We ran DFT (PBE) on Ga4Al2P3Sb3 [P-4m2] and found that its calculated density is 4.350 g cm⁻³, its mean nearest-neighbour distance is 2.493 Å, its lattice parameter a is 4.140 Å, its c is 17.62 Å and its Sb-site bond length averaged over the 4 nearest neighbours is 2.633 Å.
When Sc6InN7 [Immm] (at 6 GPa) is calculated with DFT-LDA, the longest N bond length in the first coordination shell is 2.280 Å and the ΔV/V is -2.524 %.
When YGa2Al3N6 [Cm] is calculated with DFT (PBEsol), the ΔEf is -1.21 eV atom⁻¹.
We ran r2SCAN meta-GGA on B2 LaMg [Pm-3m] (+1% biaxial strain in the (110) plane) and found that its density of electronic states g(E) within roughly 0.2 eV on either side of the Fermi level is 1.041 states/eV per atom, its average Fermi velocity is 3.368 10⁵ m/s, its strain energy per atom is 1.395 meV/atom and its ⟨σ∥⟩ (tension positive) is 0.762 GPa.